Simulation summary

PBEsol predicts that triclinic Mn₈FeCoGa₂ in P-1 (remark: doubtful) has an energy of mixing from Mn4FeGa and Mn4CoGa in the C2/m structure of 0.750 meV/atom, a Poisson's ratio (Hill average) of 0.305, a longitudinal speed of sound in a polycrystal of 5.942 km/s, a transverse speed of sound in a polycrystal of 3.146 km/s and an elastic Debye temperature of 468.5 K.